Computed values

r2SCAN meta-GGA run on orthorhombic P1 Pd3 Sr4 (space group Pmm2) finished: electrons per atom (filled shells, Pd 4d) = 9.6, band centre from the Fermi level (filled shells, Pd 4d) = -2.69 eV, electrons per atom (filled shells, P 3p) = 4.5, band centre from the Fermi level (filled shells, P 3p) = -2.77 eV
r2SCAN+rVV10 run on C17H15ClO (space group P-1) finished: electrons per atom (filled shells, Cl 3p) = 5.1, band centre from the valence band top (filled shells, Cl 3p) = -3.69 eV
r2SCAN meta-GGA run on FePd4Au5 (space group C2/m) finished: electrons per atom (filled shells, Fe 3d) = 6.4, band centre from the Fermi level (filled shells, Fe 3d) = -3.84 eV, electrons per atom (filled shells, Pd 4d) = 9.4, band centre from the Fermi level (filled shells, Pd 4d) = -2.46 eV, electrons per atom (filled shells, Au 5d) = 9.7, band centre from the Fermi level (filled shells, Au 5d) = -4.35 eV
r2SCAN meta-GGA run on monoclinic I3 La1 O9 (space group Cc) finished: electrons per atom (filled shells, O 2p) = 4.9, band centre from the valence band top (filled shells, O 2p) = -2.26 eV
r2SCAN meta-GGA run on tetragonal Au1 Ca1 Sn1 Zn2 (space group I4mm) finished: electrons per atom (filled shells, Sn 5p) = 3.9, band centre from the Fermi level (filled shells, Sn 5p) = -2.53 eV
r2SCAN meta-GGA run on La3RhGa3Ge2 (space group P-62m) finished: electrons per atom (filled shells, La 5d) = 2.2, band centre from the Fermi level (filled shells, La 5d) = -2.51 eV, electrons per atom (filled shells, La 4f) = 0.2, band centre from the Fermi level (filled shells, La 4f) = -1.83 eV, electrons per atom (filled shells, Rh 4d) = 8.2, band centre from the Fermi level (filled shells, Rh 4d) = -2.64 eV
r2SCAN meta-GGA run on Ca3Y3MgS8 (space group R-3m) finished: electrons per atom (filled shells, Y 4d) = 1.9, electrons per atom (filled shells, S 3p) = 5.1, band centre from the Fermi level (filled shells, S 3p) = -4.29 eV
r2SCAN+U run on monoclinic Eu1 Ge2 O7 V1 (space group C2) finished: electrons per atom (filled shells, Ge 4p) = 1.0, band centre from the Fermi level (filled shells, Ge 4p) = -5.98 eV, electrons per atom (filled shells, V 3d) = 3.0, band centre from the Fermi level (filled shells, V 3d) = -3.00 eV, electrons per atom (filled shells, O 2p) = 5.0, band centre from the Fermi level (filled shells, O 2p) = -4.29 eV
r2SCAN+rVV10 run on triclinic Br10 La6 Pt1 (space group P-1) finished: electrons per atom (filled shells, Br 4p) = 5.3, band centre from the valence band top (filled shells, Br 4p) = -5.19 eV
r2SCAN meta-GGA run on tetragonal In1 Ru1 Sc1 (space group I4mm) finished: electrons per atom (filled shells, In 5p) = 2.2, band centre from the valence band top (filled shells, In 5p) = -2.99 eV
r2SCAN meta-GGA run on tetragonal As3 Mg1 Rh4 Y2 (space group P-4m2) finished: electrons per atom (filled shells, As 4p) = 3.7, band centre from the Fermi level (filled shells, As 4p) = -4.48 eV
r2SCAN meta-GGA run on monoclinic Ge1 Na1 Nb1 O5 (space group P21/c) finished: electrons per atom (filled shells, Ge 4s) = 0.5, band centre from the valence band top (filled shells, Ge 4s) = -6.80 eV, electrons per atom (filled shells, Ge 4p) = 0.9, band centre from the valence band top (filled shells, Ge 4p) = -3.79 eV, electrons per atom (filled shells, Nb 4d) = 2.5, band centre from the valence band top (filled shells, Nb 4d) = -3.33 eV
r2SCAN meta-GGA run on tetragonal ordered CaIrGe0.5Si0.5 (space group P4mm) finished: electrons per atom (filled shells, Si 3p) = 3.2, band centre from the Fermi level (filled shells, Si 3p) = -3.72 eV
r2SCAN+rVV10 run on monoclinic Ce2 Dy1 K3 Se6 (space group C2/m) finished: electrons per atom (filled shells, Se 4p) = 4.8, band centre from the valence band top (filled shells, Se 4p) = -2.71 eV
r2SCAN meta-GGA run on cubic Au4 Bi1 Sb1 (space group F-43m) finished: electrons per atom (filled shells, Sb 5s) = 2.0, band centre from the Fermi level (filled shells, Sb 5s) = -8.86 eV, electrons per atom (filled shells, Sb 5p) = 3.2, band centre from the Fermi level (filled shells, Sb 5p) = -3.27 eV
r2SCAN meta-GGA run on orthorhombic Mo1 Ti2 (space group Pnma) finished: electrons per atom (filled shells, Ti 3d) = 2.8, band centre from the Fermi level (filled shells, Ti 3d) = -1.60 eV, electrons per atom (filled shells, Mo 4d) = 5.6, band centre from the Fermi level (filled shells, Mo 4d) = -1.83 eV